DFT results

formula  symmetry  case  functional  energy of a vacancy of N with the RPA's correction [eV]
Ti3CN2  Immm, #71  neutral N vacancy defect  r2SCAN with the RPA's correction  2.81